Calculations on C6H4N4O2Zn in P212121 with r2SCAN+rVV10 yield a number of electrons in occupied 2p states per N atom of 3.4, an occupied N 2p band center relative to the valence band maximum of -4.50 eV, a number of electrons in occupied 1s states per H atom of 0.7 and an occupied H 1s band center relative to the valence band maximum of -5.94 eV.

With r2SCAN, we obtain for HfTaAu in P4/nmm a G-modulus of 67.3 GPa, a Young's modulus E of 178 GPa, a Poisson's ratio of 0.32, a density ρ of 16.3 g/cc, a modulus of hydrostatic compression of 166 GPa and a universal anisotropy of 0.42.

With r2SCAN+U shifted to the HSE06 gap, we obtain for VSb(PO4)2 in P21/m a static refractive index n(0) of 1.80, a high-frequency dielectric constant ε∞ of 3.25, a RI at 589 nm of 1.83, an optical birefringence (λ → ∞) of 0.107, a Δn(589 nm) of 0.120 and a V-number of 35.

With r2SCAN, we obtain for BaRh4S8 in C2/m a dE_g/dP of 11.0 meV/GPa, a calculated V(dE_g/dV) of -1.18 eV, a calculated derivative of the smallest direct gap with respect to ln V of -0.72 eV and a modulus of hydrostatic compression of 107 GPa.

With r2SCAN+U, we obtain for Cl8KLiPu2 in P2/m an occupied Cl 3p band center relative to the valence band maximum of -2.52 eV.

With r2SCAN, we obtain for SrAu2Ga3 in C2/m an electric field gradient (EFG) Vzz at strontium nuclei of 3.47 ×10²¹ V/m², an asymmetry parameter η of the Sr EFG tensor of 0.19, a magnitude of the Sr quadrupole coupling constant of 25.6 MHz and a highest Sr NQR frequency of 4.26 MHz.

Calculations on Ru3Ta in Imm2 with r2SCAN yield a bulk modulus B0 of 297 GPa.

With r2SCAN, we obtain for Ni17Th2 in P6_3/mmc a magnetic moment of 0.4 μB/atom.

With r2SCAN, we obtain for AsLaORh in P4/nmm a fractional change in magnetic moment per fractional change in volume of 6.93 and a modulus of hydrostatic compression of 93.8 GPa.

With r2SCAN, we obtain for MnPt5 in Cmmm a N(EF) including spin-orbit coupling of 0.82 per eV per atom and a cohesive energy per atom with spin-orbit coupling (SOC) of 5.17 eV per atom.

Calculations on CoNiScSn in F-43m with r2SCAN yield a scandium site moment of -0.07 Bohr magnetons, a cobalt site moment of 1.58 Bohr magnetons, a nickel site moment of 0.57 Bohr magnetons and a tin site moment of 0.04 Bohr magnetons.

Calculations on Gd2MgCoO6 in R-3 with r2SCAN+U shifted to the HSE06 gap yield a static refractive index n(0) of 2.33, a high-frequency dielectric constant ε∞ of 5.45, a RI at 589 nm of 2.48, an optical birefringence (λ → ∞) of 0.036, a Δn(589 nm) of 0.020 and a V-number of 9.6.

Calculations on B4Mo3O12Sr in P1 with HSE06 yield a largest sphere-integrated Mo moment magnitude of 1.70 Bohr magnetons.

Calculations on CuMnO10Te4 in P4_2/nbc with r2SCAN+U yield a mean Bader charge on copper atoms of 1.26 e, a mean Bader charge on manganese atoms of 1.59 e, a mean Bader charge on tellurium atoms of 2.39 e and a mean Bader charge on oxygen atoms of -1.24 e.

With r2SCAN, we obtain for InMnNi4 in F-43m a density of states at the Fermi level of 0.60 per eV per atom.

With r2SCAN, we obtain for MnPdS4 in Imma an electron effective mass along c of 0.46 m0, a me* along b of 0.47 m0 and an electron effective mass along a of 0.57 m0.

With r2SCAN+rVV10, we obtain for Ba2Rh3Bi4 in Fmmm a magnetic moment of 0.1 μB/atom.

With r2SCAN, we obtain for Ba2Sn2Sr in P4/mbm a barium site moment of 0.05 Bohr magnetons and a strontium site moment of 0.07 Bohr magnetons.

Calculations on In3Zr in I4/mmm with r2SCAN yield an imaginary dielectric function ε2 (interband only) at 0.5 eV of 23, an imaginary dielectric function ε2 (interband only) at 0.75 eV of 24, an imaginary dielectric function ε2 (interband only) at 1 eV of 28, an imaginary dielectric function ε2 (interband only) at 1.25 eV of 28, an imaginary dielectric function ε2 (interband only) at 1.5 eV of 36 and an imaginary dielectric function ε2 (interband only) at 2 eV of 35.

With r2SCAN + spin-orbit coupling, we obtain for CrCuF5 in C2/m an orbital moment μL of Cu for b-axis magnetisation of 0.030 Bohr magnetons, an orbital moment μL of Cr for b-axis magnetisation of -0.026 Bohr magnetons, an orbital magnetic moment of copper with spins along [−0.89 0 1] of 0.033 Bohr magnetons and an orbital magnetic moment of chromium with spins along [−0.89 0 1] of -0.027 Bohr magnetons.

Calculations on Al4Pd2Zr3 in C2/m with r2SCAN yield a ρλ figure of merit along the worst transport axis of 24.5 ×10⁻¹⁶ Ω m².

Calculations on Se9Ta2 in P-1 with r2SCAN+rVV10 yield an energy above the ground-state hull of 31 meV atom⁻¹, a cohesive energy of the solid of 4.25 eV per atom, a density ρ of 6.27 g/cc and a ΔHf (incl. SOC) of -0.519 eV per atom.

Calculations on Bi25GaO39 in P1 with r2SCAN yield a calculated electronic band gap of 2.8 eV.

Calculations on AlBCaO4 in Ccc2 with r2SCAN + spin-orbit coupling yield a SOC-induced valence-band spin splitting of 4 meV and a conduction-band spin splitting of 0.00 meV.

Calculations on HfRhIrPt in Pmmm with r2SCAN yield a mean imaginary dielectric constant ε₂ due to interband transitions at wavelengths of 800 to 2500 nm of 28.

Calculations on CuRhSc3 in Cmcm with r2SCAN yield an ωp of 3.66 eV, a Fermi velocity vF (rms) of 3.69 ×10⁵ m/s, an interconnect figure of merit ρλ of 14.4 ×10⁻¹⁶ Ω m², a plasma frequency along the direction where it is lowest of 3.18 eV, a largest intraband plasma frequency of 4.01 eV and a figure of merit ρλ along the optimal transport axis of 12.4 ×10⁻¹⁶ Ω m².

With r2SCAN, we obtain for AgS2Sb in Fdd2 an energy separation between the two highest valence bands of 0.10 eV.

With r2SCAN, we obtain for Ag2CaSe4Sn in Imma an imaginary dielectric function ε2 (interband only) at 3 eV of 6.0 and an imaginary dielectric function ε2 (interband only) at 5 eV of 7.3.

With r2SCAN, we obtain for CuMnS4Zn2 in I-42m an imaginary dielectric function ε2 (interband only) at 0.5 eV of 14, an imaginary dielectric function ε2 (interband only) at 0.75 eV of 7.4, an imaginary dielectric function ε2 (interband only) at 1 eV of 3.4, an imaginary dielectric function ε2 (interband only) at 1.25 eV of 1.7, an imaginary dielectric function ε2 (interband only) at 1.5 eV of 0.67 and an imaginary dielectric function ε2 (interband only) at 2 eV of 0.56.

Calculations on Cl9Rb3W2 in P6_3/mmc with r2SCAN+U+rVV10 yield a closest W–Cl contact distance of 2.40 angstrom and a closest Rb–Cl contact distance of 3.43 angstrom.

With r2SCAN, we obtain for Ti2Ru3Ge in Cmmm an imaginary dielectric function ε2 (interband only) at 0.5 eV of 6.2, an imaginary dielectric function ε2 (interband only) at 0.75 eV of 10, an imaginary dielectric function ε2 (interband only) at 1 eV of 18, an imaginary dielectric function ε2 (interband only) at 1.25 eV of 20, an imaginary dielectric function ε2 (interband only) at 1.5 eV of 24 and an imaginary dielectric function ε2 (interband only) at 2 eV of 28.

Calculations on BaO3V in C222_1 with r2SCAN+U yield a ⟨V_Bader⟩(Ba) of 20.9 Å^3, a ⟨V_Bader⟩(V) of 7.0 Å^3 and a ⟨V_Bader⟩(O) of 12.2 Å^3.